Formula & Theory & Length of the breaking P-P bond at the TS [angstrom] & ν$_{imag}$ of the transition state (magnitude, slab frozen) [1/cm] & net Bader charge of the adsorbate at the transition state [e] & ZPE correction to the forward barrier [eV] \\
\hline
reaction P2* → 2 P* on Si-terminated C54-TiSi2(111) & rev-vdW-DF2 & 3.36 & 57 & -2.11 & 0.00 \\